Task: estimate the PBE+D3(BJ) result for orthorhombic AlB3N4 (Imm2, No. 44).
Answer: lowest optical phonon frequency at Γ (imaginary shown as negative) -218.1 cm-1